ferroelectric orthorhombic hafnium oxide, titanium–zirconium defect pair (Ti_Hf–Zr_Hf), charge -1, spin 1/2, about C1 symmetry, nucleus: Hf with 7 O at 2.05 to 2.29 Å, 3.37 Å from the atom with the most spin by DD-PBE0 on HSE06 geometries (remark: hardly checked against measurements for such a metal; the electron may be partly the host's own; the isotropic part lacks core polarization) → isotropic hyperfine coupling constant of ¹⁷⁷Hf 7.38 MHz, dipolar ¹⁷⁷Hf hyperfine coupling constant T (A∥ = a_iso + 2T) -0.21 MHz
HfZrO₄ (HZO) (space group Pc, no. 7), yttrium–vacancy defect pair (Y_Zr–V_O), polar orthorhombic phase, Hf and Zr in alternate (001) planes, charge +2, spin 1/2, on the O site with 1 Hf and 2 Zr at a mean 2.11 Å, about C1 symmetry, nucleus: Hf with 7 O at 2.05 to 2.22 Å, 2.14 Å from the atom with the most spin by DD-PBE0 on HSE06 geometries (remark: the isotropic part lacks core polarization) → isotropic hyperfine coupling constant of ¹⁷⁷Hf -21.7 MHz, dipolar ¹⁷⁷Hf hyperfine coupling constant T (A∥ = a_iso + 2T) 0.67 MHz
HfSiO₄ (hafnium silicate) (space group I4₁/amd, no. 141), phosphorus–phosphorus defect pair (P_Si–P_Si), charge +1, spin 1/2, about C1 symmetry, nucleus: Hf with 8 O at 2.10 to 2.37 Å, 3.52 Å from the atom with the most spin by PBEsol on HSE06 geometries (remark: this charge is never the stable one; the isotropic part lacks core polarization) → isotropic hyperfine coupling constant of ¹⁷⁷Hf -5.98 MHz, dipolar ¹⁷⁷Hf hyperfine coupling constant T (A∥ = a_iso + 2T) 0.60 MHz